[SevenNet-0 (machine-learned potential)] SnRh₆Mo (P4/mmm): formation energy from the elements = -0.32 eV per atom
[LDA] Al₆AgNi₃Pt₂ (Amm2) (remark: doubtful: it includes the strain energy of another functional's geometry): formation energy from the elements = -0.69 eV per atom
[r²SCAN] ZnSn3O4 (I4mm) (remark: doubtful: it includes the strain energy of another functional's geometry): formation energy from the elements = -1.32 eV per atom
[r²SCAN] PbPtTi (F4̄3m): formation energy from the elements = -0.63 eV per atom
[GGA-PBEsol] W2CoPt2Ni (P4mm): formation energy from the elements = -0.09 eV per atom
[vdW-DF-C09] Ta2GaC MAX phase (P63/mmc): formation energy from the elements = -0.59 eV per atom
[r²SCAN] SnNiLuLi (F4̄3m): formation energy from the elements = -0.60 eV per atom
[MACE-MPA-0 (machine-learned potential)] RuMoSi (P6̄m2): formation energy from the elements = -0.33 eV per atom
[HSE06] VRb₂Br₂I₄ (I4/mmm) (remark: doubtful: it includes the strain energy of another functional's geometry): formation energy from the elements = -1.26 eV per atom
[GGA-PBEsol] InAuMg₂S₄ (I4̄2m): formation energy from the elements = -0.85 eV per atom
[GGA-PBEsol] Ca2Au2Ga3Al (Cm): formation energy from the elements = -0.62 eV per atom
[r²SCAN] Sr2LaO3F (P4/nmm): formation energy from the elements = -3.27 eV per atom
[HSE06] Zn₄HgCdS₆ (P3m1) (remark: doubtful: it includes the strain energy of another functional's geometry): formation energy from the elements = -0.76 eV per atom
[PET-MAD-S 1.6+D3(BJ) (machine-learned potential)] Sn₉Ge₃Si₈ (C2): formation energy from the elements = 0.12 eV per atom
[r²SCAN+D3(BJ)] Re₃NbS₄Se₄ (P6̄m2): formation energy from the elements = -0.48 eV per atom
[AM05] Bi₂VZr₃Ta₃ (P6̄2m) (remark: doubtful: it includes the strain energy of another functional's geometry): formation energy from the elements = -0.04 eV per atom